DFT results

* La2 Rh1 [R-3m]: DFT (PBEsol) (remark: doubtful: it relaxed to a cell whose proportions differ from the given one's by over 8%) Debye temperature from elastic wave velocities 145.2 K
* Ca1 N2 Sn1 [P4/nmm]: DFT (r2SCAN) electron effective mass m* 0.21 m₀
* Sb2GeO5 [Cmc21]: MACE-MPA-0 (machine-learned potential) (remark: without LO-TO splitting) maximum zone-center phonon frequency (no LO-TO splitting) 796 cm-1
* Hg1 Mg4 Se2 Te3 [Imm2]: PBEsol+U directionally averaged hole effective mass (harmonic mean) 0.372 m₀
* NiAs-type aluminium arsenide, -1% strain applied along the [0001] axis: WC density of states N(E) averaged over approximately E_F ± 0.2 eV 0.173 states/eV per atom, average band velocity magnitude at E_F 7.249 10⁵ m/s
* C5 Cr1 Si3 Ti1 [P3m1]: LAK net magnetic moment μ 0.20 μ_B/atom
* C1 N1 Nb1 V1 [I4_1md]: rSCAN calculated band gap 0.00 eV
* Ag3 Si2 [R-3m]: hybrid DFT (HSE06) density of states N(E) averaged over approximately E_F ± 0.2 eV 0.251 states/eV per atom
* Nb2 Pt1 [I4/mcm]: LDA (VWN) density of states N(E) averaged over approximately E_F ± 0.2 eV 0.969 states/eV per atom
* Ag1 Pt2 Ti1 [I4/mmm]: PET-OMat-S (machine-learned potential) ΔH_f -0.62 eV per atom
* Hf3 S1 Se5 [R3]: optB88-vdW electron effective mass m* 0.48 m₀
* Ba2 Cl2 Hg1 O2 [C2/m]: DFT (r2SCAN) (remark: without LO-TO splitting) maximum zone-center phonon frequency (no LO-TO splitting) 599 cm-1
* Co6 Sc3 Ti1 Zr2 [Cmmm], biaxially strained by -1.2% in the (001) plane: DFT (PBEsol) density of states N(E) averaged over approximately E_F ± 0.4 eV 0.775 states/eV per atom, spin polarisation of the electronic states near the Fermi level 6.85 %, maximum local spin moment 0.620 Bohr magnetons, strain energy per atom 2.976 meV/atom, mean in-plane stress σ_∥ (positive = tensile) -2.543 GPa
* ZrHfS3Te [P3m1], -1% biaxial strain in the (0001) plane: DFT-LDA cell volume per atom 22.8 Å³/atom
* Ag1 F6 V1 [C2/m], +2% uniaxial deformation along [010], cell otherwise fixed: DFT (PBEsol) strain energy per atom 0.501 meV/atom, uniaxial stress (tension positive) 0.505 GPa
* Ga1 Ge1 K1 S3 Se1 [P1]: HISS calculated band gap 4.30 eV
* Mg2ZnO3 [I4/mmm], -2.4% uniaxial strain along [110]: GW (G₀W₀@r²SCAN) calculated direct gap E_g,dir 5.823 eV
* VF4 (vanadium(IV) fluoride) [P2_1/c]: optB86b-vdW maximum local spin moment 0.978 Bohr magnetons
* Au2 Ge1 Hg1 Te4 [I-42m], -0.5% strain applied along the [100] axis: DFT (PBEsol) cell volume per atom 31.0 Å³/atom
* Cs1 Ir3 Rb2 S6 [Cm]: hybrid DFT (HSE06) shortest bond length from Ir to its first coordination sphere 2.388 Å, d_max from Ir to its first coordination shell 2.422 Å
* Co1 Pt2 [Immm]: DFT (PBEsol) lowest optical-branch frequency at the BZ center (negative for an imaginary mode) 105.8 cm-1
* Al2Se5 [I4/m]: PET-OMAD-S (machine-learned potential) ΔH_f -0.56 eV per atom
* Hg1 Pb3 Sn2 Te6 [Amm2]: hybrid DFT (HSE06) ΔH_f -0.32 eV per atom
* MgAg2SbS4 [I-42m]: DFT (r2SCAN) theoretical density 4.147 g/cm^3, ⟨d_NN⟩ 2.491 Å, cell parameter a 5.738 Å, length of lattice vector c 11.92 Å, avg. NN distance at the Ag site (4 neighbors) 2.543 Å
* Bi5 O12 Sb1 W1 [P1], biaxially strained by +4.5% in the (010) plane: DFT (PBEsol) lowest optical-branch frequency at the BZ center (negative for an imaginary mode) 47.80 cm-1, ε_∞ (isotropic average) 6.467, mean long-wavelength refractive index 2.543
* C1 N4 Ru2 W3 [P3m1]: r²SCAN+rVV10 calculated band gap 0.00 eV
* chalcopyrite-ordered GaAs0.5Sb0.5: PET-OMat-S (machine-learned potential) cell volume per atom 26.8 Å³/atom
* CsZnBiF6 [P312], -1% biaxial strain in the (10-10) plane: DFT (PBEsol) (remark: without LO-TO splitting) maximum zone-center phonon frequency (no LO-TO splitting) 428 cm-1
* Li1 Rb2 Sb1 [F-43m]: DD-RSH-CAM calculated band gap 1.72 eV
* Nb1 Pb1 Rh1 [F-43m]: DFT-LDA lowest optical-branch frequency at the BZ center (negative for an imaginary mode) 164.5 cm-1, birefringence (n_e − n_o) 0.000
* ordered PbS0.6Se0.4 [R-3m], -1.5% strain applied along the [0001] axis: DFT (r2SCAN) cell volume per atom 27.6 Å³/atom
* Br1 Cl1 O6 Tl2 [R3m]: BEEF-vdW enthalpy of mixing ΔH_mix from the R3m end members TlO3Cl and TlO3Br 2.563 meV/atom